1. cubic U3Pt3Sn4 (I-43d, no. 220): PBE maximum on-site magnetic moment 1.93 Bohr magnetons, μ_0M_s 0.10 T, magnitude of the spin polarization at the Fermi level 45 %, E(lowest non-FM order) − E(FM) -83 meV per magnetic atom
2. monoclinic NaFe2Pd6 (C2/m, no. 12): r2SCAN maximum on-site magnetic moment 3.44 Bohr magnetons, μ_0M_s 0.70 T, magnitude of the spin polarization at the Fermi level 54 %, E(lowest non-FM order) − E(FM) 11.4 meV per magnetic atom